First-principles data

cubic Cu₃AgV₄O₁₂ (Im3̄) by DFT-PBEsol => energy of formation -1.74 eV per atom
YbCuSb₂, (100)-oriented film, about 13 Å thick, with Y for the outermost Yb by DFT-PBEsol (remark: doubtful) => density of states within about 0.2 eV of the Fermi level 0.784 states/eV per atom
hexagonal Hf₂Cr₃Ir (P6₃/mmc), Ti-on-Hf substitution, 25% Ti by DFT (LDA) => density of states within about 0.4 eV of the Fermi level 0.937 states/eV per atom
cubic VPd₃ (Pm3̄m), Ge-on-Pd substitution, 1 in 24 by DFT-r2SCAN (remark: doubtful) => density of states within about 0.4 eV of the Fermi level 0.723 states/eV per atom, spin polarisation near the Fermi level 65.35 %, net spin moment of the cell 14.31 μB
tetragonal IrRh₅Pt₄ (P4/mmm) by BEEF-vdW => density of states within about 0.4 eV of the Fermi level 1.623 states/eV per atom
orthorhombic MgAg₂SnTe₂Se₂ (Fmm2) by DFT-r2SCAN => energy of mixing from MgAg2SnTe4 and MgAg2SnSe4 in the I-42m structure 13.02 meV/atom
fergusonite lutetium orthoniobate, Er-on-Lu substitution, 1 in 4 by MS-B86bl => net spin moment of the cell 3 μB, largest spin moment on one atom 2.885 μB
monoclinic ZrTeS₄ (P2/m), two-dimensional structure, 1 layer by EV93 (remark: doubtful) => mean electron mass 0.52 electron masses
Li2TeI6, neutral Te vacancy in a sheet, 63-atom cell, from the pure elements by MACE-MPA-0 (machine-learned potential) => defect formation energy 3.22 eV
orthorhombic PtPd₂Al (Fmmm), neutral Al on the Pd site (12-fold site), 32-atom cell by OFR2 => density of states within about 0.4 eV of the Fermi level 0.470 states/eV per atom
tetragonal BaMgCu (P4/nmm) by DFT-r2SCAN => volume 30.4 Å³ per atom
SmRu3B2 (P6/mmm), La substituting for Sm, 1 in 6 by DFT-PBEsol => density of states within about 0.4 eV of the Fermi level 1.497 states/eV per atom, spin polarisation near the Fermi level 56.68 %, net spin moment of the cell 24.44 μB, largest spin moment on one atom 5.389 μB
trigonal CsTlZn₂Sb₂ (P3̄m1) by DFT (LDA) => hole mass (harmonic mean over directions) 0.327 m_e
monoclinic Zn₃Mo₂O₉ (P2₁/m), In-on-Mo substitution (site 2 of 2), 1 in 4 by DFT-r2SCAN => net spin moment of the cell 3 μB, largest spin moment on one atom 0.829 μB
rhombohedral Ag₃Al (112̄0) surface (R3̄m), 5.8 Å film by DFT-PBEsol => surface energy 1.14 J/m²
trigonal NbMo₃Se₄Te₄ (P3m1) by DFT (LDA) => density of states within about 0.4 eV of the Fermi level 0.353 states/eV per atom
tetragonal Ti₂Ga₃ (110) surface (P4/m), 4.4 Å film by DFT-HSE06 => density of states within about 0.2 eV of the Fermi level 0.538 states/eV per atom
monoclinic NiAgZn₄ (100) surface (C2/m), 17.2 Å film by OFR2 => work function 3.75 eV
Sn₃GeS₄Se₄, two-dimensional structure by DFT-r2SCAN => electron affinity 5.45 eV
monoclinic CoC₄N₂H₈O₄ (C2/m), two-dimensional structure, 2 layers by HSE06+D3 (remark: doubtful: two programs disagree under rVV10) => calculated band gap 4.01 eV
GeSi3 (P3m1), Sn substituting for Si (site 3 of 6), 1 in 24 by AM05 (remark: doubtful: it includes the strain energy of another functional's geometry) => substitution energy 0.55 eV
Sr2HgGe (Fm-3m), neutral Ar interstitial, 32-atom cell, from the pure elements by DFT-PBEsol (remark: doubtful) => defect formation energy 3.71 eV
Ba2MgZn3Al4 (P-4m2), neutral Al vacancy (site 1 of 3), 30-atom cell, from the pure elements by DFT-r2SCAN => defect formation energy 1.22 eV
monoclinic Pt₂Pd₂Ni₅ (C2/m) by DFT-HSE06 (remark: doubtful: it includes the strain energy of another functional's geometry) => energy of formation -0.26 eV per atom